PET-MAD, anharmonic (SCPH), static frequency at 300 K, on a structure that the potential relaxed and DFT didn't run on AlNaO4Si (space group I-4), temperature: 300 finished: static frequency of the lowest-lying zone-centre optic mode at room temperature by SCPH with a machine-learning interatomic potential = 127 cm⁻¹
r²SCAN+rVV10 run on Au3Cs3Sb2 (space group R-3m) (remark: without LO-TO splitting) finished: highest optical phonon frequency at Γ = 186 cm⁻¹
r²SCAN+rVV10 run on Al2Se2SiZn (space group I-4m2) finished: formation energy from the elements = -0.50 eV per atom
r2SCAN run on Cd4Sr (space group Imma) finished: theoretical density = 6.76 g/cm3, energy relative to the most stable decomposition products = 82 meV/atom, cohesive energy Ec = 1.42 eV per atom, DOS at the Fermi level = 0.46 per eV per atom
r2SCAN run on BaCo2Ga9 (space group P6/mmm) finished: magnetic moment = 0.00 μB/atom
PBEsol run on Cd12Si23C23 (space group P3m1), wavelength: 450, thickness: 10 finished: smallest principal value of ħω_p = 0.00 eV, ratio of the second-largest to the largest principal plasma energy = 1, reflectivity at 450 nm = 33 %, localized surface plasmon resonance quality factor −ε1/ε2 at 450 nm = 0.30, lightness index L* = 81, red–green coordinate a* = 1
r2SCAN run on HfMoSi (space group F-43m) finished: theoretical density = 8.73 g/cm3, energy relative to the most stable decomposition products = 1151 meV/atom, cohesive energy Ec = 5.14 eV per atom, DOS at the Fermi level = 0.67 per eV per atom
r2SCAN run on Tm2Cd5Zn2 (space group C2/m) finished: theoretical density = 9.23 g/cm3, energy relative to the most stable decomposition products = 26 meV/atom, DOS at the Fermi level = 0.30 per eV per atom
r²SCAN+rVV10 run on Br2Pb3Se3Sn (space group P3m1) finished: electron effective mass for density of states calculations = 0.31 m_0, electron effective mass in the lightest direction = 0.21 m_0, effective electron mass mn* in the direction of largest mass = 1.05 m_0, vertical energy gap from the conduction band edge to the next band up = 0.85 eV, m*_DOS,h = 0.34 m_0, minimum eigenvalue of the hole effective-mass tensor = 0.25 m_0
r²SCAN+rVV10 run on BiI4LiO12 (space group Cc) finished: formation energy from the elements = -0.71 eV per atom
HSE06 run on CsBa2Nb3O10 (space group P4/mmm) finished: calculated Eg (direct) = 3.19 eV
r²SCAN, of the electrons alone, at long wavelengths run on AsF6Sb (space group Fdd2) finished: index of refraction (n) = 1.567, birefringence Δn = 0.077